Computed values

## the reaction cyclo[CH(O)CHCHCHCHCH]* → C6H6* + O* on Ru(10-11)
RPBE//rev-vdW-DF2 results
remark: not checked against measurements
ΔE_rxn (species adsorbed separately): -1.16 eV

## AlHBr(ads) → AlH(ads) + Br(ads) on the Mo(110) surface
rev-vdW-DF2 results
remark: this method puts whole depositions too far uphill; a bond is so stretched that an adsorbate may be little more than its pieces
ΔE_rxn (species adsorbed separately): -0.39 eV